EuYbPd2Pb4 in Amm2
functional: r²SCAN
calculated band gap: 0.0 eV

monoclinic I₂PtTe in P2₁/m, #11
functional: HSE
calculated band gap: 0.1 eV

monoclinic GaO₄Rh in P2₁/c, #14
functional: r²SCAN
calculated band gap: 0.0 eV

tetragonal Al₄NbPd₅ in P4/mmm, #123
functional: r²SCAN
calculated band gap: 0.0 eV

Rb2LuCuCl6 in Fm-3m
functional: HSE
calculated band gap: 4.5 eV

monoclinic CoKS₃Ti in P2₁/m, #11
functional: HSE
calculated band gap: 0.9 eV

rhombohedral FePd₃Sb₈ in R3̄, #148
functional: HSE
calculated band gap: 0.0 eV

Ba2SrNbO6 in P21/c
functional: HSE
calculated band gap: 0.3 eV

monoclinic AsCa₂SbZn in P2₁/m, #11
functional: r2SCAN+rVV10
calculated band gap: 0.6 eV

rhombohedral K₄Pu₃Te₈Zr in R3̄m, #166
functional: r2SCAN+rVV10
calculated band gap: 0.0 eV

monoclinic Bi₂Rb₃SmTe₆ in C2/m, #12
functional: r2SCAN+rVV10
remark: 4f levels left out
calculated band gap: 2.1 eV

monoclinic GeNi₈V₂ in C2/m, #12
functional: r²SCAN
calculated band gap: 0.0 eV

monoclinic Ge₂S₅Tl₂ in C2/c, #15
functional: r2SCAN+rVV10
calculated band gap: 2.3 eV
measured: Ge2S5Tl2 (phase not stated): band gap = 2.6 eV

orthorhombic Ag₆LaSn₆ in Immm, #71
functional: r²SCAN
calculated band gap: 0.0 eV

orthorhombic As₂BaNi in Fmm2, #42
functional: HSE
calculated band gap: 0.0 eV

monoclinic Cs₃La₂PaSe₆ in C2/m, #12
functional: r2SCAN+rVV10
calculated band gap: 0.0 eV